First-principles data

## α-cristobalite SiO2(101) with 4.9 single silanols per nm², band of the Si-O stretch of OH bonded to Si (mixed with the bend of OH bonded to Si; one mode per cell) at the reacting site after the step O-HfCl3* + H2O → O-HfCl2(OH)* + HCl (earlier: HfCl4 binds at O-H and loses Cl as HCl), 1.6 nm² cell
rev-vdW-DF2 results
remark: such values missed their lab check in r2SCAN+rVV10; the product may have lower forms
harmonic wavenumber: 905 cm-1

## SiH3(NEt2) adsorbed on bare cubic TaN(100), distorted, molecular adsorption, coverage 0.65 nm⁻²
r²SCAN+rVV10 results
remark: the thin slab distorts; the surface is metastable, as it has a lower form; at best metastable, as a reacted form is lower in r2SCAN+rVV10
shortest bond from adsorbate N to surface Ta: 2.45 Å
shortest bond from adsorbate H to surface Ta: 1.99 Å
shortest bond from adsorbate Si to surface N: 1.74 Å
largest change in Si-H bond length on adsorption: 0.187 Å
largest change in Si-N bond length on adsorption: 0.095 Å
largest change in C-N bond length on adsorption: 0.045 Å